With r2SCAN ΔSCF on r2SCAN+rVV10 geometries, we obtain for a C atom (in C4H14HfN3; bonded to 3 H and N; one of 4 alike) of the adsorbed product of the step O-Hf(C5H5)(NMe2)2* + NH3 → O-Hf(NH2)(NMe2)2* + CpH (earlier: HfCp(NMe2)3 binds at O-H and loses NMe2 as HNMe2) on α-cristobalite SiO2(101) with 4.9 single silanols per nm² (coverage 0.61 per nm²) (remark: not checked against measurements; the product may have lower forms) a C 1s binding energy shift vs. C bound to 3 H and N in HfCp(NMe2)3 vapor of 0.09 eV, a C 1s core-electron binding-energy shift excluding final-state screening, relative to C coordinated by 3 H and N in gas-phase HfCp(NMe₂)₃ of 0.41 eV and a final-state term of ΔE_B(C 1s) relative to C bonded to 3 H and N in gaseous Hf(C5H5)(NMe2)3 of -0.32 eV. With ωB97M-V/C-PCM//B3LYP-D4 with no outer waters and a literature proton hydration energy, we obtain for the aqueous half-reaction [MoO(OH)(H2O)4]²⁺ + e⁻ ⇌ [Mo(OH)3(H2O)3]⁺ (remark: the same calculation in ωB97M-V/SMD missed its lab check) a standard-state reduction potential referenced to SHE of 0.79 V. With RPBE + defect scattering theory, we obtain for nitrogen displaced off-center from the silicon lattice site in pentatungsten trisilicide (I4/mcm) (Si 4a site) (remark: not checked against measurements; spin-orbit coupling would change it) an orientationally averaged specific residual resistivity (dilute limit) of 53.0 μΩ cm per at.%. With DD-RSH-CAM, we obtain for a Ru interstitial in aluminum arsenide (remark: a lower state may be missing; this method missed its lab check) a highest stable charge state of 2 e and a lowest value of q among the stable charge states of 0.00 e. Calculations on a Hf atom (bonded to 7 O at 2.04 to 2.23 Å; 3.4 Å into the amorphous HfO2 from the interface at the N face (000-1) of GaN) in a stack of HfO2 on (0001)-oriented GaN with HSE (remark: one small model of the interface) yield a q_IAO(Hf) in the ground state of 1.51 e. Calculations on the reaction Co(tmeda)Cl* → CoCl* + tmeda* on Si-terminated CoSi2(111) (tmeda: tetramethylethylenediamine) with RPBE//rev-vdW-DF2 (remark: this method puts whole depositions too far uphill) yield a surface reaction energy ΔE, each adsorbate in its own cell of -0.23 eV. Calculations on Zn4NaSb3 (P6_3/mmc) (crystal structure from r2SCAN) with HSE (remark: its Fermi surface is small, so slight doping could change this greatly; it has a gap, or nearly one, in some functional, so may be no metal) yield a specific Sharvin conductance, (0001) plane of 0.00402 ×10¹⁵ S/m², a specific Sharvin conductance, (10-10) plane of 0.0120 ×10¹⁵ S/m², a specific Sharvin conductance, (11-20) plane of 0.0122 ×10¹⁵ S/m² and a specific Sharvin conductance, (10-11) plane of 0.0119 ×10¹⁵ S/m². Calculations on a Pca2_1 ZrO2 (101) slab in vacuum (8 cation layers) (polar axis [001], clean surfaces, cell relaxed in plane, unrelaxed areas, surfaces named by the polarization before relaxation) with r2SCAN+rVV10 (remark: not checked against measurements; the film left that phase as it relaxed, and what it became depends on the search) yield an average M–O_2c bond length on the negative polar face of 2.04 Å, a mean Bader charge on O atoms coordinated to 2 cations on the negatively poled surface of -1.25 e, an average M–O_3c bond length on the negative polar face of 2.14 Å and a mean Bader charge on O atoms coordinated to 3 cations on the negatively poled surface of -1.31 e. With PBE0-D3(BJ)//ωB97X-D3(BJ), we obtain for the gas-phase ion-pair formation e⁻ + RhH(PF3)2 → Rh(PF3)2⁺ + H⁻ + e⁻ (remark: not checked against measurements) a minimum energy thermochemically required for the reaction at 0 K of 9.61 eV. Calculations on CH3Cl adsorbed on Si-terminated IrSi(011) (axes b < a < c) with detailed balance with unit sticking on optB88-vdW//rev-vdW-DF2 (remark: the same calculation in rev-vdW-DF2 missed its lab check on binding energies) yield a common logarithm of the desorption rate coefficient k_des in s⁻¹ at 200 °C of 10.2, a common logarithm of the desorption rate coefficient k_des in s⁻¹ at 300 °C of 10.9 and a common logarithm of the desorption rate coefficient k_des in s⁻¹ at 400 °C of 11.4. With ωB97M-V/SMD//B3LYP-D4, we obtain for the aqueous oxidation of the Si-H bond of Si(OH)F2-H by HO2⁻ (3 further explicit waters, etchant at 1 mol/L, multistep oxidation) (remark: this method missed its lab check; probably too high, as this functional overestimates saddles with a long O-O bond) an electronic energy of the second transition state relative to the separated reactants (H-O forms, Si-H breaks, O-O breaks and H transfer) of -23.6 kJ/mol. With r2SCAN with semicore states, we obtain for an O atom (bonded to 3 Ga at 1.82 to 1.88 Å) in gallium zinc oxide (amorphous, 1 Ga per 1 Zn) (quenched structure 2, no defects) (remark: such values missed their lab check; a learned potential made the glass) a ¹⁷O NMR quadrupolar coupling parameter C_Q of 6.12 MHz.